| Crystal | Symmetry | System | Method | Remark | Formation energy E_f [eV] |
|---|---|---|---|---|---|
| Ge3Si | P3m1 | neutral Ge vacancy (site 2 of 6), 32-atom cell, Ge-rich | DFT-PBEsol | doubtful | 2.1 |
| trigonal Ga2AlP2As | P3m1, trigonal | neutral Al monovacancy, 24-atom cell, from the pure elements | MACE-MPA-0 (machine-learned potential) | - | 3.2 |
| marcasite-type RuSb2 | Pnnm, orthorhombic | neutral Sb monovacancy, under -2.4% of biaxial strain in the (001) plane, 24-atom cell, Sb-rich | rSCAN | doubtful: it includes the strain energy of another functional's geometry | 3.1 |
| tetragonal iron boride Fe2B | I4/mcm, tetragonal | neutral Fe on the B site, 24-atom cell, Fe-rich | DFT (r2SCAN) | doubtful: it includes the strain energy of another functional's geometry | 3.3 |
| RbCd4As3 | R-3m | neutral Cd vacancy (3-fold site), 32-atom cell, from the pure elements | WC | doubtful: it includes the strain energy of another functional's geometry | 1.8 |
| trigonal ordered MoS1.5Se0.5 | P3m1, trigonal | neutral S on the Mo site (next to 6 S), 24-atom cell, from the pure elements | SevenNet-l3i5+D3(BJ) (machine-learned potential) | - | 5.6 |
| rhombohedral ordered Cd0.5Hg0.5Te | R3m, rhombohedral | neutral Cd on the Hg site, 28-atom cell, from the pure elements | MACE-MPA-0 (machine-learned potential) | - | -0.6 |
| monoclinic SnGe2N4 | Pm, monoclinic | neutral Ge on the Sn site (site 2 of 2), 28-atom cell, from the pure elements | WC | doubtful: it includes the strain energy of another functional's geometry | -1.1 |
| Ge3N4 | P31c | neutral N vacancy (site 2 of 4), 28-atom cell, N-rich | PET-OMat-S (machine-learned potential) | - | 2.4 |
| wurtzite BN | - | neutral H at an interstitial site, 36-atom cell, N-rich | DFT-PBE | - | 5.3 |
| Zn4TeSe3 | R3m | neutral Zn-on-Se antisite (site 3 of 3), 32-atom cell, from the pure elements | DFT (r2SCAN) | doubtful: it includes the strain energy of another functional's geometry | 4.3 |
| trigonal Cd2HgS2Se | P3m1, trigonal | neutral Hg on the Se site, under +1.6% of biaxial strain in the (0001) plane (on the ordered crystal's own axes), 24-atom cell, from the pure elements | vdW-DF-cx | - | 2.8 |
| monoclinic cobalt nickel silicide CoNi3Si8 | C2/m, monoclinic | neutral Si monovacancy (site 2 of 4), 36-atom cell, from the pure elements | PET-OMat-S (machine-learned potential) | - | 1.2 |
| CuAu-ordered In0.5Ga0.5Sb | P-4m2, tetragonal | neutral Ga monovacancy, 32-atom cell, from the pure elements | SevenNet-0 (machine-learned potential) | - | 1.1 |
| monoclinic hafnium zirconium titanium oxide HfZrTi2O8 | P2, monoclinic | neutral O monovacancy (site 2 of 4), 24-atom cell, from the pure elements | DFT-PBE | doubtful: it includes the strain energy of another functional's geometry | 5.7 |
| SnGe2SiO8 | P2 | neutral Ge vacancy (site 2 of 2), 24-atom cell, from the pure elements | DFT (LDA) | doubtful: it includes the strain energy of another functional's geometry | 11.9 |
| 2H-InSe | P63/mmc, hexagonal | neutral Se self-interstitial, under -4.5% of biaxial strain in the (0001) plane, 32-atom cell, In-rich | SevenNet-l3i5+D3(BJ) (machine-learned potential) | - | 1.0 |
| rhombohedral Sb2SeTe2 | R3m, rhombohedral | neutral Sb on the Te site (3-fold site), 35-atom cell, from the pure elements | PBE+D3(BJ) | - | 0.5 |
| ThRh3 | Pm-3m | neutral Th interstitial, 32-atom cell, Th-rich | DFT-PBEsol | doubtful | 0.5 |
| trigonal ordered In0.75Al0.25N | P3m1, trigonal | neutral In monovacancy (site 1 of 3), 32-atom cell, from the pure elements | DFT (LDA) | doubtful: it includes the strain energy of another functional's geometry | 6.7 |
| 2H-MoSe2 | P63/mmc, hexagonal | neutral H at an interstitial site, 24-atom cell, Se-rich | DFT (LDA) | doubtful: it includes the strain energy of another functional's geometry | 0.8 |
| trigonal ordered Cd0.125Zn0.875S | P3m1, trigonal | neutral S monovacancy (site 8 of 8), 48-atom cell, from the pure elements | BLYP+D3(BJ) | doubtful: it includes the strain energy of another functional's geometry | 3.6 |
| trigonal tantalum niobium carbide TaNbC | P3m1, trigonal | neutral Ta monovacancy, 27-atom cell, from the pure elements | DFT-PBE | - | 4.9 |
| tetragonal BaHfO2S | P4mm, tetragonal | neutral Hf monovacancy, 30-atom cell, from the pure elements | SevenNet-l3i5 (machine-learned potential) | - | 12.8 |